DFT results

Q: What does r2SCAN-D4//ωB97X-D3(BJ) give for the gas-phase dissociative ionization e⁻ + Ru(Me-amd)2 → Ru(Me-amd) + Me-amd⁺ (rearranged) + 2 e⁻ (Me-amd: N,N'-dimethylacetamidinato) (remark: not checked against measurements; a ground state's spin is unsure)?
A: The thermochemical threshold energy at 0 K is 12.76 eV.

Task: estimate the ωB97M-V//ωB97X-D3(BJ) result for dissociative electron attachment to gas-phase WOCl₄(AsH₃) yielding WCl₄(AsH₃)⁻ + O (remark: not checked against measurements).
Answer: thermochemical threshold energy at 0 K 3.26 eV

Task: estimate the r2SCAN-D4//ωB97X-D3(BJ) result for the gas-phase dissociative electron attachment e⁻ + SiH2(NHtBu) → SiH2⁻ + NHtBu (remark: not checked against measurements).
Answer: thermochemical threshold energy at 0 K 2.00 eV

Q: What does PBE0-D3(BJ)//ωB97X-D3(BJ) give for the gas-phase dissociative electron attachment e⁻ + TeMeCl → TeMe⁻ + Cl (remark: not checked against measurements)?
A: The thermochemical threshold energy at 0 K is 1.04 eV.

Task: estimate the CCSD(T)//ωB97X-D3(BJ) result for the gas-phase dissociative electron attachment e⁻ + MoMeCl3 → MoMeCl2 + Cl⁻ (remark: not checked against measurements).
Answer: thermochemical threshold energy at 0 K 0.20 eV

Task: estimate the PBE0-D3(BJ)//ωB97X-D3(BJ) result for the ionizing electron collision with gas-phase CHF=CH that yields the C₂H₂ cation, a neutral F atom and 2 free electrons (parent molecule: 2-fluorovinyl radical) (remark: not checked against measurements).
Answer: thermochemical threshold energy at 0 K 13.34 eV

Q: What does PBE0-D3(BJ)//ωB97X-D3(BJ) give for dissociative electron attachment to gas-phase CoBr(CO)₃ yielding Co(CO)₃⁻ + Br (remark: not checked against measurements; the double hybrid and the other functionals disagree; a ground state's spin is unsure)?
A: The thermochemical threshold energy at 0 K is 1.44 eV.

Q: What does r2SCAN-D4//ωB97X-D3(BJ) give for the gas-phase ion-pair formation e⁻ + Si(OH)(OMe)3 → Si(OH)(OMe)2⁺ + OCH3⁻ + e⁻ (remark: not checked against measurements)?
A: The thermochemical threshold energy at 0 K is 9.97 eV.

Q: What does PBE0-D3(BJ)//ωB97X-D3(BJ) give for the gas-phase dissociative electron attachment e⁻ + Si(iBu)F2 → SiF2⁻ + iBu (remark: not checked against measurements)?
A: The thermochemical threshold energy at 0 K is 1.34 eV.

Task: estimate the ωB97M-V//ωB97X-D3(BJ) result for the Mo(C₂H₄)(CO)₄⁺ + CO + 2e⁻ channel in electron ionization of gas-phase Mo(C₂H₄)(CO)₅ (remark: not checked against measurements; far from the other functionals).
Answer: thermochemical threshold energy at 0 K 8.81 eV

Task: estimate the PBE0-D3(BJ)//ωB97X-D3(BJ) result for the gas-phase dissociative ionization e⁻ + ZrF4(py) → ZrF3(py)⁺ + F + 2 e⁻ (py: pyridine) (remark: not checked against measurements).
Answer: thermochemical threshold energy at 0 K 11.95 eV

Q: What does r2SCAN-D4//ωB97X-D3(BJ) give for dissociative electron attachment to gas-phase RuI₃ yielding I⁻ and RuI₂ (remark: not checked against measurements)?
A: The thermochemical threshold energy at 0 K is -1.05 eV.

Task: estimate the B2GP-PLYP-D3(BJ)//ωB97X-D3(BJ) result for the gas-phase ion-pair formation e⁻ + Al(MeCp)Me2 → Al(MeCp)Me⁺ + CH3⁻ + e⁻ (remark: not checked against measurements).
Answer: thermochemical threshold energy at 0 K 8.18 eV

Q: What does B2GP-PLYP-D3(BJ)//ωB97X-D3(BJ) give for the formation of the I⁺/GeF₃⁻ ion pair in electron collisions with free GeF₃I molecules (remark: not checked against measurements)?
A: The thermochemical threshold energy at 0 K is 9.30 eV.

Q: What does r2SCAN-D4//ωB97X-D3(BJ) give for the gas-phase dissociative ionization e⁻ + PH2(tBu) → PH2⁺ + tBu + 2 e⁻ (remark: not checked against measurements)?
A: The thermochemical threshold energy at 0 K is 12.57 eV.

Q: What does B2GP-PLYP-D3(BJ)//ωB97X-D3(BJ) give for the gas-phase dissociative electron attachment e⁻ + CH2NH2 → CH2=NH + H⁻ (parent molecule: aminomethyl radical) (remark: not checked against measurements)?
A: The thermochemical threshold energy at 0 K is 1.08 eV.

Task: estimate the PBE0-D3(BJ)//ωB97X-D3(BJ) result for the gas-phase dissociative electron attachment e⁻ + Nb(OEt)5 → Nb(OEt)4 + OEt⁻ (remark: not checked against measurements).
Answer: thermochemical threshold energy at 0 K 2.20 eV

Task: estimate the ωB97M-V//ωB97X-D3(BJ) result for the gas-phase dissociative electron attachment e⁻ + SbH2(tBu) → SbH2⁻ + tBu (remark: not checked against measurements).
Answer: thermochemical threshold energy at 0 K 0.72 eV

Q: What does B2GP-PLYP-D3(BJ)//ωB97X-D3(BJ) give for the gas-phase dissociative ionization e⁻ + ZnCl2(PMe3) → ZnCl2 + PMe3⁺ + 2 e⁻ (remark: not checked against measurements)?
A: The thermochemical threshold energy at 0 K is 8.79 eV.

Q: What does PBE0-D3(BJ)//ωB97X-D3(BJ) give for the gas-phase dissociative electron attachment e⁻ + SnMe2(OMe)2 → SnMe(OMe)2⁻ + CH3 (remark: not checked against measurements)?
A: The thermochemical threshold energy at 0 K is 0.46 eV.

Q: What does ωB97M-V//ωB97X-D3(BJ) give for the gas-phase dissociative ionization e⁻ + RuCpH(CO) → RuCpH⁺ + CO + 2 e⁻ (remark: not checked against measurements)?
A: The thermochemical threshold energy at 0 K is 9.07 eV.

Task: estimate the r2SCAN-D4//ωB97X-D3(BJ) result for the gas-phase dissociative ionization e⁻ + TiCl3(NMe2) → TiCl2(NMe2)⁺ + Cl + 2 e⁻ (remark: not checked against measurements).
Answer: thermochemical threshold energy at 0 K 11.75 eV

Q: What does B2GP-PLYP-D3(BJ)//ωB97X-D3(BJ) give for the gas-phase dissociative ionization e⁻ + CrO2HEt → CrO2Et + H⁺ + 2 e⁻ (remark: not checked against measurements; the double hybrid and the other functionals disagree; spin-contaminated)?
A: The thermochemical threshold energy at 0 K is 17.04 eV.

Task: estimate the CCSD(T)//ωB97X-D3(BJ) result for the TaF₂ + F⁺ + 2e⁻ channel in the electron ionization of gas-phase TaF₃ (remark: not checked against measurements; a ground state's spin is unsure).
Answer: thermochemical threshold energy at 0 K 23.92 eV

Task: estimate the CCSD(T)//ωB97X-D3(BJ) result for the gas-phase dissociative electron attachment e⁻ + Et2S → CH3CH2SCH2⁻ + CH3 (parent molecule: diethyl sulfide) (remark: not checked against measurements).
Answer: thermochemical threshold energy at 0 K 2.83 eV

Q: What does PBE0-D3(BJ)//ωB97X-D3(BJ) give for the gas-phase dissociative ionization e⁻ + MoCl(PMe3)2 → Mo(PMe3)2 + Cl⁺ + 2 e⁻ (remark: not checked against measurements)?
A: The thermochemical threshold energy at 0 K is 18.10 eV.

Q: What does PBE0-D3(BJ)//ωB97X-D3(BJ) give for the gas-phase dissociative electron attachment e⁻ + GeHMe2Cl → GeMe2Cl⁻ + H (remark: not checked against measurements)?
A: The thermochemical threshold energy at 0 K is 1.48 eV.

Task: estimate the ωB97M-V//ωB97X-D3(BJ) result for the gas-phase ion-pair formation e⁻ + GaBr3(NHMe2) → GaBr2(NHMe2)⁺ + Br⁻ + e⁻ (remark: not checked against measurements).
Answer: thermochemical threshold energy at 0 K 6.86 eV

Q: What does ωB97M-V//ωB97X-D3(BJ) give for the gas-phase dissociative ionization e⁻ + Hthd → thd + H⁺ + 2 e⁻ (parent molecule: 2,2,6,6-tetramethyl-3,5-heptanedione (enol), thd: the neutral radical of the 2,2,6,6-tetramethyl-3,5-heptanedionato ligand)?
A: The thermochemical threshold energy at 0 K is 17.62 eV.

Task: estimate the r2SCAN-D4//ωB97X-D3(BJ) result for the gas-phase dissociative electron attachment e⁻ + MoCl4(OtBu) → MoCl4 + OtBu⁻ (remark: not checked against measurements).
Answer: thermochemical threshold energy at 0 K 0.80 eV

Task: estimate the CCSD(T)//ωB97X-D3(BJ) result for the gas-phase dissociative electron attachment e⁻ + c-C2H4O → C2H3O⁻ (SMILES [CH]1CO1) + H (parent molecule: ethylene oxide) (remark: not checked against measurements).
Answer: thermochemical threshold energy at 0 K 3.91 eV

Q: What does r2SCAN-D4//ωB97X-D3(BJ) give for the reaction RuCl₂Br(g) + e⁻ → RuCl₂⁺(g) + Br(g) + 2e⁻ (remark: not checked against measurements)?
A: The thermochemical threshold energy at 0 K is 11.77 eV.